First-principles data

We ran r²SCAN on Ti2MnIr2CuAl2 [P-4m2] and found that its average Bader charge of Ti is 1.47 e, its average Bader charge of Mn is -0.44 e, its average Bader charge of Ir is -2.91 e, its average Bader charge of Cu is -0.55 e and its average Bader charge of Al is 1.93 e.

When Li3LaTe3 [R-3] is calculated with r²SCAN+rVV10, the average Bader charge of Li is 0.88 e, the average Bader charge of La is 1.75 e and the average Bader charge of Te is -1.46 e.

We ran r²SCAN on Cs2RbGa9 [I-4m2] and found that its average Bader charge of Cs is 0.67 e, its average Bader charge of Rb is 0.73 e and its average Bader charge of Ga is -0.23 e.

When Cu3CrTe3S [R3m] is calculated with r²SCAN, the average Bader charge of Cu is 0.29 e, the average Bader charge of Cr is 1.00 e, the average Bader charge of Te is -0.35 e and the average Bader charge of S is -0.80 e.

We ran r²SCAN on Y4Pd12Al [Im-3m] and found that its average Bader charge of Y is 1.78 e, its average Bader charge of Pd is -0.75 e and its average Bader charge of Al is 1.93 e.

When K4CaU3O12 [Im-3m] is calculated with r²SCAN, the average Bader charge of K is 0.86 e, the average Bader charge of Ca is 1.63 e, the average Bader charge of U is 2.98 e and the average Bader charge of O is -1.17 e.

We ran r²SCAN on Ru3GaGe2 [P4/mmm] and found that its average Bader charge of Ru is -0.46 e, its average Bader charge of Ga is 0.57 e and its average Bader charge of Ge is 0.41 e.

When Zr2Ni2Ga [Immm] is calculated with r²SCAN, the average Bader charge of Zr is 1.42 e, the average Bader charge of Ni is -1.16 e and the average Bader charge of Ga is -0.54 e.

When Ta5Ru6Ga [Immm] is calculated with r²SCAN, the average Bader charge of Ta is 1.23 e, the average Bader charge of Ru is -1.08 e and the average Bader charge of Ga is 0.36 e.

When Hf2ZrPd4Sb4 [Pm] is calculated with r²SCAN, the average Bader charge of Hf is 1.61 e, the average Bader charge of Zr is 1.54 e, the average Bader charge of Pd is -0.67 e and the average Bader charge of Sb is -0.52 e.

We ran r²SCAN on Pt2AgIn2 [P4/mbm] and found that its average Bader charge of Pt is -0.91 e, its average Bader charge of Ag is 0.08 e and its average Bader charge of In is 0.87 e.

We ran r²SCAN on Sc2CuSe [Cmcm] and found that its average Bader charge of Sc is 1.55 e, its average Bader charge of Cu is -1.60 e and its average Bader charge of Se is -1.51 e.

When CuMgCr4Se8 [F-43m] is calculated with r²SCAN, the average Bader charge of Cu is 0.50 e, the average Bader charge of Mg is 1.64 e, the average Bader charge of Cr is 1.27 e and the average Bader charge of Se is -0.90 e.

We ran r²SCAN on Mn3Pd12Sb [P4/mmm] and found that its average Bader charge of Mn is 0.97 e, its average Bader charge of Pd is -0.30 e and its average Bader charge of Sb is 0.69 e.

We ran r²SCAN+rVV10 on RbEuSiS4 [P2_12_12_1] and found that its average Bader charge of Rb is 0.85 e, its average Bader charge of Eu is 1.79 e, its average Bader charge of Si is 2.71 e and its average Bader charge of S is -1.34 e.

We ran r²SCAN on In12Ga7Sn [R-3] and found that its average Bader charge of In is 0.10 e, its average Bader charge of Ga is -0.18 e and its average Bader charge of Sn is 0.05 e.